Computed values

| crystal | system | theory | Al 3s share of the extra electron's orbital in the rearranged anion [%] | Al 3p share of the extra electron's orbital in the rearranged anion [%] | C 2p share of the extra electron's orbital in the rearranged anion [%] | share of the extra electron's orbital in the rearranged anion that lies outside the free atoms' occupied shells [%] | root-mean-square radius of the extra electron's orbital in the rearranged anion [Å] |
|---|---|---|---|---|---|---|---|
| gaseous Al(EtCp)Me | name: (ethylcyclopentadienyl)(methyl)aluminium | ωB97M-V//ωB97X-D3(BJ) | 44 | 29 | 16 | 5 | 2.1 |